GGA-PBEsol gives Sc2Se2Te (Immm) a volume of 25.8 Å³/atom.

HSE06 hybrid DFT gives ZrVC (C2/m) a volume of 13.7 Å³/atom.

HSE06 hybrid DFT gives In3AsS3 (Cm) a volume of 28.4 Å³/atom.

BLYP gives ScLaPt2Al2 (P-3m1) (at 4 GPa) a volume of 20.5 Å³/atom.

GGA-PBEsol predicts that the Co-Fe compound Co<sub>2</sub>Fe<sub>3</sub> (C2/m) (biaxially strained by -2.4% in the (001) plane) has a volume of 10.6 Å³/atom.

r2SCAN meta-GGA gives lutetium indium selenide (LuInSe<sub>2</sub>) (R-3m) a volume of 27.6 Å³/atom.

r2SCAN+SOC gives lutetium scandium indium sulfide (LuScIn<sub>4</sub>S<sub>8</sub>) (C2/m) (biaxially strained by -2% in the (010) plane) a volume of 23.5 Å³/atom.

GGA-PBEsol gives Li2TlAsO4 (I-42m) a volume of 13.2 Å³/atom.

r2SCAN+SOC gives Al5N4P (Imm2) a volume of 12.0 Å³/atom.

HSE06 hybrid DFT gives indium phosphide (In<sub>3</sub>P<sub>2</sub>) (R-3m) a volume of 22.4 Å³/atom.

HSE06+D3 predicts that ordered W<sub>0.5</sub>Mo<sub>0.5</sub>Se<sub>2</sub> (Cm) (at 2 GPa) has a volume of 19.3 Å³/atom.

rMS-RPBEl gives Ga<sub>2</sub>In<sub>2</sub>PSb<sub>3</sub> (P3m1) (remark: doubtful: the cell isn't fully relaxed) a volume of 30.2 Å³/atom.

r2SCAN meta-GGA predicts that Ag2CdHfSe2Te2 (Fmm2) has a volume of 30.7 Å³/atom.

GGA-PBEsol gives the Al-W-Mo compound AlW<sub>2</sub>Mo<sub>5</sub> (I4/mmm) a volume of 15.3 Å³/atom.

HISS predicts that cobalt indium silicide (CoInSi) (P2<sub>1</sub>/m) (biaxially strained by +3% in the (010) plane) has a volume of 15.3 Å³/atom.

GGA-PBEsol gives Ti2NiGa (P4/mmm) a volume of 14.0 Å³/atom.